| Crystal | Symmetry | Case | measured | Theory | Remark | Magnetization M [Bohr magnetons per atom] |
|---|---|---|---|---|---|---|
| IrCu | - | (110) film, about 8 Å thick ({110} on the underlying tetragonal axes), with Ni for the outermost Cu | - | DFT (PBEsol) | - | 0.1 |
| Ni<sub>5</sub>Fe | Pmmm, No. 47 | - | - | DFT (PBEsol) | - | 1.0 |
| Ba4HfSn2RuO12 | R-3m | - | - | N12 | - | 0.1 |
| (10-10)-oriented Mn<sub>6</sub>Ge<sub>2</sub>P surface | P-62m, No. 189 | 21.9 Å film | - | DFT (PBEsol) | - | 1.2 |
| FeCo4 | I4/m | (110) surface, 4.4 Å film | - | DFT (r2SCAN) | - | 2.1 |
| MnMg<sub>2</sub>I<sub>6</sub> | P-31m, No. 162 | ultrathin sheet, 1 layer | - | SCAN+rVV10 | - | 0.6 |
| RuFeCa<sub>2</sub>Ba<sub>4</sub>Se<sub>12</sub> | C2/m, No. 12 | - | - | DFT (PBEsol) | - | 0.2 |
| CoMn<sub>2</sub>V<sub>3</sub> | P4/mmm, No. 123 | - | - | DFT (PBEsol) | - | 0.3 |
| Ni<sub>3</sub>Pt | R-3m, No. 166 | - | Ni0.75Pt0.25 (alloy): saturation moment per atom 0.44 μB | hybrid DFT (HSE06) | - | 0.7 |
| (010)-oriented CuGeO<sub>3</sub> surface | P2<sub>1</sub>/c, No. 14 | 13.5 Å film | - | DFT (r2SCAN) | doubtful: two programs disagree under PBEsol | 0.2 |
| (11-20)-oriented Pd<sub>3</sub>Co<sub>5</sub> surface | R3m, No. 160 | 3.9 Å film | - | r2SCAN+rVV10 | - | 1.4 |
| (110)-oriented CuNi<sub>4</sub> surface | I4/m, No. 87 | 3.9 Å film | - | DFT (PBEsol) | - | 0.6 |
| (100)-oriented Ni<sub>2</sub>PdCo surface | I-4m2, No. 119 | 5.4 Å film | - | DFT (r2SCAN) | - | 1.0 |
| FeMo<sub>2</sub>Ta<sub>3</sub> | P4/mmm, No. 123 | - | - | hybrid DFT (HSE06) | - | 0.2 |
| NpI<sub>3</sub> | P6<sub>3</sub>/m, No. 176 | - | - | PBEsol+SOC | not the ground state | 0.9 |
| Ni<sub>2</sub>Ru<sub>5</sub>FeCo<sub>8</sub> | I-42m, No. 121 | - | - | DFT (r2SCAN) | - | 1.5 |